Calculated properties

At the HSE06 level, a neutral In-on-Pt antisite defect (In(Pt)) in In3Pt2Y2 [#12] (28-atom cell, from the pure elements) (remark: doubtful: it includes the strain energy of another functional's geometry) shows a formation enthalpy of 2.06 eV.

At the HSE06 level, neutral interstitial As (As(i)) in AgAsNa2S4 [#82] (32-atom cell, from the pure elements) (remark: doubtful: it includes the strain energy of another functional's geometry) shows a formation enthalpy of 1.71 eV.

At the PBEsol level, a neutral Zn-on-Cd antisite defect (Zn(Cd)) in CdMgO3Zn [#186] (48-atom cell, from the pure elements) shows a formation enthalpy of -1.08 eV.

At the HSE06 level, a neutral Mn vacancy (site 2 of 2) in Mn [P63/mmc] (36-atom cell, from the pure elements) (remark: doubtful: it includes the strain energy of another functional's geometry) shows a formation enthalpy of 2.75 eV.

At the PBEsol level, a neutral Cu-on-La antisite defect (Cu(La)) in Cu3Ge4La2Pd [#115] (30-atom cell, from the pure elements) shows a formation enthalpy of 4.69 eV.

At the vdW-DF2 level, a neutral O interstitial defect (O(i)) in CoFe3 [#139] (32-atom cell, Fe-rich) (remark: doubtful: it includes the strain energy of another functional's geometry) shows a formation enthalpy of 1.25 eV.

According to PBEsol, a neutral Ge vacancy (V(Ge)) in GeWZr [#62] (24-atom cell, from the pure elements) has a formation enthalpy of 3.73 eV.

According to SevenNet-l3i5 (machine-learned potential), a neutral Fe vacancy (V(Fe)) (3-fold site) in B5Fe12Si [#71] (36-atom cell, from the pure elements) has a formation enthalpy of 1.72 eV.

At the r²SCAN level, a neutral Ra vacancy (V(Ra)) in B2O6RaSn [#148] (40-atom cell, from the pure elements) (remark: doubtful: the cell's symmetry or starting geometry may have kept it from a lower structure) shows a formation enthalpy of 11.24 eV.

According to SCAN+rVV10, a neutral O vacancy (V(O)) (site 2 of 3) in O5Ta2 [#63] (42-atom cell, O-rich) (remark: doubtful: it includes the strain energy of another functional's geometry) has a formation enthalpy of 5.99 eV.

According to HSE06, a neutral Ga vacancy (V(Ga)) (site 2 of 6) in Al2Ga6NP7 [#6] (32-atom cell, from the pure elements) (remark: doubtful: it includes the strain energy of another functional's geometry) has a formation enthalpy of 5.43 eV.

At the rVV10 level, a neutral Li interstitial in CrPSe4 [P-1] (36-atom cell, from the pure elements) shows a formation enthalpy of -1.19 eV.

According to r²SCAN, a neutral Cu vacancy (V(Cu)) (site 1 of 2) in Cu3SiY2 [#69] (36-atom cell, from the pure elements) has a formation enthalpy of 1.02 eV.

According to MACE-MPA-0 (machine-learned potential), a neutral Zr-on-Hf antisite defect (Zr(Hf)) (site 3 of 3) in Hf3O8Zr [#6] (48-atom cell, from the pure elements) has a formation enthalpy of 0.51 eV.

At the r²SCAN+rVV10 level, a neutral Ga vacancy (9-fold site) in Zr3RhGa5 [P31m] (27-atom cell, from the pure elements) shows a formation enthalpy of 1.80 eV.

At the r²SCAN+SOC level, a neutral C vacancy (V(C)) (site 2 of 3) in C5GeSi6 [#21] (72-atom cell, from the pure elements) (remark: doubtful: it includes the strain energy of another functional's geometry) shows a formation enthalpy of 2.81 eV.

At the HSE06 level, a neutral Ta vacancy in Zr5TaC2N4 [P-6m2] (48-atom cell, from the pure elements) (remark: doubtful: it includes the strain energy of another functional's geometry) shows a formation enthalpy of 4.21 eV.

According to PBEsol, a neutral O vacancy (V(O)) (4-fold site) in Ba2LaO6Zr [#12] (30-atom cell, from the pure elements) has a formation enthalpy of -0.32 eV.

According to r²SCAN, a neutral In vacancy (V(In)) (site 2 of 2) in I6In2KY [#146] (30-atom cell, from the pure elements) has a formation enthalpy of 0.97 eV.

At the r²SCAN+D4 level, a neutral Zn vacancy (V(Zn)) (site 4 of 4) in CdTe5Zn4 [#8] (30-atom cell, from the pure elements) (remark: doubtful: it includes the strain energy of another functional's geometry) shows a formation enthalpy of 2.73 eV.

At the r²SCAN+D3(BJ) level, a neutral Zn-on-Cd antisite defect (Zn(Cd)) in CdMgS6Zn4 [#160] (48-atom cell, from the pure elements) shows a formation enthalpy of -0.52 eV.

At the r²SCAN+D3(BJ) level, a neutral Sc vacancy (V(Sc)) in MgScZn3 [#11] (40-atom cell, from the pure elements) (remark: doubtful: it includes the strain energy of another functional's geometry) shows a formation enthalpy of 2.83 eV.

At the r²SCAN level, a neutral Sr vacancy (9-fold site) in Sr2Ir2InSi [P4mm] (24-atom cell, from the pure elements) shows a formation enthalpy of 1.55 eV.

According to MACE-MPA-0 (machine-learned potential), a neutral H interstitial in PtNi3Zn4 [Pmmm] (32-atom cell, from the pure elements) has a formation enthalpy of 0.29 eV.

At the r²SCAN level, a neutral Cl vacancy in Fr2NaFeCl6 [Fm-3m] (30-atom cell, from the pure elements) shows a formation enthalpy of 1.76 eV.

According to MACE-MPA-0 (machine-learned potential), neutral interstitial Sn (Sn(i)) in AlLa12Sn3 [#123] (32-atom cell, from the pure elements) has a formation enthalpy of 1.01 eV.

According to PBEsol, a neutral Ru-on-Ga antisite defect (Ru(Ga)) in BGa2Ru2Y [#123] (24-atom cell, from the pure elements) has a formation enthalpy of 2.33 eV.

According to PET-MAD-S 1.6 (machine-learned potential), a neutral Se vacancy (V(Se)) (site 6 of 6) in Pb5Se6Sn2Te [#1] (28-atom cell, from the pure elements) has a formation enthalpy of 2.48 eV.

At the MS-PBEl level, a neutral Cs vacancy (V(Cs)) (6-fold site) in Cs4Fe2O5 [#15] (44-atom cell, from the pure elements) (remark: not the ground state; doubtful: it includes the strain energy of another functional's geometry) shows a formation enthalpy of 1.92 eV.

According to PBEsol, a neutral Hf-on-Ta antisite defect (Hf(Ta)) (site 2 of 5) in C8HfTa7 [#10] (32-atom cell, from the pure elements) has a formation enthalpy of -0.81 eV.

At the r²SCAN level, a neutral In vacancy (V(In)) in InIr7 [#225] (32-atom cell, In-rich) (remark: doubtful) shows a formation enthalpy of 1.29 eV.

At the r²SCAN+rVV10 level, a neutral As-on-In antisite defect (As(In)) (site 1 of 4) in AsIn6NP4 [#146] (24-atom cell, from the pure elements) shows a formation enthalpy of 2.00 eV.